Im-3m Nb(110) on R-3m Sb2Te3(0001) / r2SCAN+rVV10 (remark: this method failed a lab check: work of separation) / work of interfacial separation: 2.40 J m⁻²
Fm-3m RbI(100) on F-43m BN(100) / r2SCAN+rVV10 / work of interfacial separation: 0.33 J m⁻² / closest atomic contact across the interface: 2.85 Å / interface dipole potential: -1.03 eV
W(110)/Si-terminated W5Si3-type Mo5Si3(110) interface / r2SCAN+rVV10 / work of separation (WoS): 4.38 J m⁻² / work of adhesion (lesser of the work of separation and twice the metal surface energy): 4.38 J m⁻² / θc: 83 deg / equilibrium interfacial distance d0: 1.87 Å
trigonal BaMg2Bi2(0001) covered by rhombohedral Al2O3(0001) / r2SCAN+rVV10 / work of interfacial separation: 1.94 J m⁻² / closest atomic contact across the interface: 2.25 Å / interface dipole potential: -0.60 eV
Au(001) on YTaO4(010) (M′-fergusonite structure) / r2SCAN+rVV10 (remark: this method failed a lab check: a work of adhesion's change between two substrates) / work of separation (WoS): 0.57 J m⁻² / work of adhesion (lesser of the work of separation and twice the metal surface energy): 0.57 J m⁻² / θc: 126 deg
AgMg(110) on Zr-ended ZrB2(0001) (aluminium diboride structure) / r2SCAN+rVV10 / work of separation (WoS): 2.84 J m⁻² / work of adhesion (lesser of the work of separation and twice the metal surface energy): 2.18 J m⁻² / θc: 0 deg / equilibrium interfacial distance d0: 2.65 Å
hexagonal Li3P(0001) covered by B2 LiTl(111) / r2SCAN+rVV10 (remark: this method failed a lab check: work of separation) / work of interfacial separation: 0.74 J m⁻²
Ir(111)/K-terminated cubic perovskite-type KMgF3(001) interface / r2SCAN+rVV10 (remark: this method failed a lab check: a work of adhesion's change between two substrates) / work of separation (WoS): 0.37 J m⁻² / work of adhesion (lesser of the work of separation and twice the metal surface energy): 0.37 J m⁻² / θc: 151 deg
hexagonal Ho(0001) covered by trigonal PtSe2(0001) / r2SCAN+rVV10 / work of interfacial separation: 2.39 J m⁻² / closest atomic contact across the interface: 2.73 Å / work function of PtSe2 minus that of Ho: 1.59 eV
polar orthorhombic ZrO2(100) covered by fcc Cu(100) / r2SCAN+rVV10 (remark: this method failed a lab check: work of separation) / work of interfacial separation: 1.14 J m⁻²
rock-salt SrPo(100) covered by tetragonal Ti5Si4(001) / r2SCAN+rVV10 (remark: this method failed a lab check: work of separation) / work of interfacial separation: 1.24 J m⁻²
cubic CrN(100) covered by tetragonal AgAlSe2(101) / r2SCAN+rVV10 / work of interfacial separation: 1.16 J m⁻² / closest atomic contact across the interface: 1.90 Å / interface dipole potential: 1.29 eV
Fm-3m CoSi2(110) on Pnma Sb2S3(101) / r2SCAN+rVV10 (remark: this method failed a lab check: work of separation) / work of interfacial separation: 1.42 J m⁻²
monoclinic ZrO2(11-1) covered by monoclinic InTaO4(11-1) / r2SCAN+rVV10 / work of interfacial separation: 1.87 J m⁻² / closest atomic contact across the interface: 2.03 Å / interface dipole potential: 0.25 eV
cubic AlP(110) covered by CsCl-type HoRh(110) / r2SCAN+rVV10 (remark: this method failed a lab check: work of separation) / work of interfacial separation: 2.04 J m⁻²
Ag(001)/rock salt-type NbC(001) interface / r2SCAN+rVV10 / work of separation (WoS): 1.64 J m⁻² / work of adhesion (lesser of the work of separation and twice the metal surface energy): 1.64 J m⁻² / θc: 74 deg / equilibrium interfacial distance d0: 2.44 Å